Task: estimate the r2SCAN+rVV10 result for the ligand transfer F* + B(CH3)3 → CH3* + BF(CH3)2, which hands CH3 to the added Al atom (originally bonded to 5 F) on α-AlF3(01-12) with one extra AlF3 formula unit (periodic surface cell, 1.92 nm² in area) (remark: the saddle covers only a later part of the step).
Answer: carbon-aluminum distance in the transition-state geometry, for the bond that forms 1.99 angstrom, boron-fluorine distance in the transition-state geometry, for the bond that forms 1.47 angstrom, B-C separation at the saddle point (bond broken in the reaction) 2.15 angstrom, F-Al separation at the saddle point (bond broken in the reaction) 1.90 angstrom and lower limit of the imaginary vibrational frequency at the transition state 196 1/cm